{"formula": "trigonal ordered HfSe1.5Te0.5", "sg": "P3m1", "case": "neutral Se vacancy (V_Se) (site 4 of 6), pure-element reservoirs, 36-atom supercell", "xc": "MACE-MPA-0 (machine-learned potential)", "remark": "doubtful: it includes the strain energy of another functional's geometry", "energy of formation [eV]": 3.19}
{"formula": "orthorhombic In7N2PAs4", "sg": "Imm2", "case": "neutral P self-interstitial (P_i), pure-element reservoirs, 28-atom supercell", "xc": "AM05", "remark": "doubtful: it includes the strain energy of another functional's geometry", "energy of formation [eV]": 0.95}
{"formula": "SrCaZn2Si2", "sg": "P-3m1", "case": "neutral Ca vacancy, 24-atom cell, from the pure elements", "xc": "hybrid DFT (HSE06)", "remark": "doubtful: it includes the strain energy of another functional's geometry", "energy of formation [eV]": 3.55}
{"formula": "Zr2TiMo3N6", "sg": "P312", "case": "neutral Zr-on-Mo antisite (site 3 of 3), 36-atom cell, from the pure elements", "xc": "OFR2", "remark": "doubtful: it includes the strain energy of another functional's geometry", "energy of formation [eV]": -1.06}
{"formula": "monoclinic SnAg2Sb", "sg": "P2_1/m", "case": "neutral Ag vacancy (V_Ag) (site 2 of 2), pure-element reservoirs, 32-atom supercell", "xc": "DFT-PBEsol", "energy of formation [eV]": 0.38}
{"formula": "tetragonal Mo2W5Ta", "sg": "I4/mmm", "case": "neutral Mo-on-W antisite (Mo_W) (next to 8 W), pure-element reservoirs, 32-atom supercell", "xc": "hybrid DFT (HSE06)", "remark": "doubtful: it includes the strain energy of another functional's geometry", "energy of formation [eV]": 0.01}
{"formula": "rhombohedral Hf2Mg3", "sg": "R-3m", "case": "neutral Mg vacancy (V_Mg) (next to 12 Mg), Mg-rich limit, 35-atom supercell", "xc": "DFT-PBEsol", "energy of formation [eV]": 0.82}
{"formula": "orthorhombic Al4GaSe7", "sg": "Pmn2_1", "case": "neutral Al vacancy (V_Al) (site 1 of 2), pure-element reservoirs, 24-atom supercell", "xc": "DFT-PBEsol", "energy of formation [eV]": 2.89}
{"formula": "orthorhombic Cu5Ni", "sg": "Amm2", "case": "neutral Cu vacancy (V_Cu) (site 3 of 5), Ni-rich limit, 36-atom supercell", "xc": "DFT (r2SCAN)", "energy of formation [eV]": 1.11}
{"formula": "tetragonal Ni7Pt2Fe3", "sg": "P4/mmm", "case": "neutral Ni vacancy (V_Ni) (next to 4 Fe, 6 Ni and 2 Pt), pure-element reservoirs, 48-atom supercell", "xc": "PET-OMat-S (machine-learned potential)", "energy of formation [eV]": 1.70}
{"formula": "Ba2AlTaO6", "sg": "Fm-3m", "case": "neutral H interstitial, 40-atom cell, from the pure elements", "xc": "r2SCAN+D3(BJ)", "energy of formation [eV]": 2.92}
{"formula": "monoclinic ordered ZnS0.5Se0.5", "sg": "Pm", "case": "neutral S-on-Se antisite (S_Se) (site 3 of 3), pure-element reservoirs, 24-atom supercell", "xc": "r2SCAN+rVV10", "remark": "doubtful: it includes the strain energy of another functional's geometry", "energy of formation [eV]": -0.32}
{"formula": "MgY2Sc", "sg": "P4mm", "case": "neutral Mg-on-Sc antisite, 32-atom cell, from the pure elements", "xc": "r2SCAN+SOC", "remark": "doubtful: it includes the strain energy of another functional's geometry", "energy of formation [eV]": -0.05}
{"formula": "NiAg5Cu6Sn4", "sg": "Pm", "case": "neutral Ag-on-Cu antisite (next to 2 Ag, 4 Cu, 2 Ni and 4 Sn), 32-atom cell, from the pure elements", "xc": "PET-OMat-S (machine-learned potential)", "energy of formation [eV]": 0.20}
{"formula": "trigonal Ti4ZrHfN6", "sg": "P3m1", "case": "neutral N vacancy (V_N) (site 2 of 6), pure-element reservoirs, 48-atom supercell", "xc": "hybrid DFT (HSE06)", "remark": "doubtful: it includes the strain energy of another functional's geometry", "energy of formation [eV]": 2.91}
{"formula": "rhombohedral Ag3Ca4Ge", "sg": "R-3m", "case": "neutral Ag vacancy (V_Ag) (next to 6 Ag and 8 Ca), pure-element reservoirs, 32-atom supercell", "xc": "MACE-MPA-0 (machine-learned potential)", "energy of formation [eV]": 0.77}